First-principles data

Within HSE06 hybrid DFT, C on O's site next to Ge on Si's site in α-quartz SiO2 in P3221 (charge 0, spin 1, about C1 symmetry) is found to have a net spin on all the C atoms of 1.73 electrons, a net spin on all the Ge atoms of 0.04 electrons, a net spin on all the O atoms of 0.19 electrons and a net spin on all the Si atoms of 0.05 electrons. Alᵢ in tantalum trialuminide in I4/mmm, #139 (Al-Al dumbbell on the Al site, approximately along ⟨001⟩, D0_22 structure) was studied in r2SCAN + dilute-defect thermodynamics with r2SCAN vibrations (remark: not checked against measurements), where its log10 of the equilibrium concentration per lattice site at 400 °C (stoichiometric crystal) equals -29.0, its log10 of the equilibrium concentration per lattice site at 400 °C (0.2 at.% excess Al) equals -26.5 and its log10 of the equilibrium concentration per lattice site at 400 °C (0.2 at.% excess Ta) equals -30.9. one adsorbed In atom on an Co(0001) substrate was studied in r2SCAN+rVV10 (remark: this method missed its lab check on metal adatoms), where its adsorption energy from the free atom (negative if bound) equals -3.200 eV. CH3CH2CH2CH3 adsorbed on Si-terminated HfSi(210) (axes b < c < a) was studied in optB88-vdW//rev-vdW-DF2 (remark: the same calculation in rev-vdW-DF2 missed its lab check on binding energies), where its harmonic free energy of adsorption at 10 Pa (200 °C) equals 0.55 eV, its harmonic free energy of adsorption at 10 Pa (300 °C) equals 0.78 eV and its harmonic free energy of adsorption at 10 Pa (400 °C) equals 1.01 eV. Within r2SCAN+rVV10//rev-vdW-DF2, adsorbed MoO₂F on Mo(110) with preadsorbed C at 7.1 atoms/nm² (slab cell with a surface area of 1.12 nm²) (remark: the same calculation in rev-vdW-DF2 missed its lab check on clean surfaces; the surface itself rearranges; the layer has a lower arrangement that the search missed; the search may have missed a lower arrangement of the layer; may include a further rebuilding of the surface) is found to have an adsorption energy (negative if bound) of -6.11 eV and a change in adsorption energy from the clean surface (positive if weaker) of -0.41 eV. Bis(cyclopentadienyl)dimethylhafnium adsorbed on a full inhibitor layer of (dimethylamino)trimethylsilane (bound by SiMe3(NMe2) + H* → SiC3H9* + C2H7N; 2.5 per nm²), less one molecule per cell, on a-HfO₂ with a surface OH coverage of 6.7 per nm² (in-plane cell area 1.19 nm²) was studied in transition-state theory on r2SCAN+rVV10 (remark: not checked against measurements; one patch of a glass that a learned potential made; with estimated vibrations), where its Arrhenius activation energy of molecular desorption (250 °C) equals 0.94 eV, its log10 of the prefactor of molecular desorption in s⁻¹ (250 °C) equals 17.8, its log10 of the rate constant of molecular desorption in s⁻¹ (150 °C) equals 6.6, its log10 of the rate constant of molecular desorption in s⁻¹ (250 °C) equals 8.8 and its log10 of the rate constant of molecular desorption in s⁻¹ (350 °C) equals 10.2. ruthenium monosilicide in Pm-3m, #221 (stretched along [111], otherwise unconstrained) was studied in r2SCAN meta-GGA (remark: past the first instability in r2SCAN), where its true tensile stress (at 25% tensile strain) equals 21.3 GPa, its true tensile stress (at 27.5% tensile strain) equals 21.2 GPa, its true tensile stress (at 30% tensile strain) equals 21.0 GPa and its true tensile stress (at 32.5% tensile strain) equals 20.7 GPa. Within LAK on r2SCAN geometries, a Zn atom (bonded to 4 O at 1.85 to 2.08 Å) in amorphous InGaZnO4 (cooled at 3 K/ps) (defect-free, quenched sample 7) (remark: such values missed their lab check; a learned potential made the glass) is found to have a quadrupole coupling C_Q of ⁶⁷Zn of -30.8 MHz.